First-principles data

r²SCAN on r²SCAN+rVV10 geometries run on hydroxylated monoclinic HfO2(-111) surface (2.3 terminal OH/nm², 2.3 bridging OH/nm²), S atom (bonded to 2 O, and to O of the surface) of intact adsorbed SO2, coverage = 0.76/nm2 (remark: less sure, as electrons probably drifted into a level that the hole pulls down) finished: Bader charge on S in the core-hole state, including the charge of the hole = 1.99 e, adsorbate Bader electron gain in the core-hole state (overstates charge transfer) = 0.61